Simulation summary

We ran r2SCAN+rVV10 on a Zn atom (in C2H5Zn; bonded to C, and to 2 O and Ga of the surface) of reacted ZnEt2 (split into C2H5Zn (on Ga and O) and C2H5 (on Ga)) on clean β-Ga₂O₃(010) surface (adsorbate coverage of 0.73 per nm²) (remark: the surface is metastable, as it has a lower form; other products may be lower) and found that its bond length Zn-C is 1.99 Å, its shortest bond length Zn-O (to the surface) is 1.88 Å, its longest bond length Zn-O (to the surface) is 1.95 Å, its bond length Zn-Ga (to the surface) is 2.64 Å and its height above the adsorbate-free surface's top heavy atom is 0.9 Å.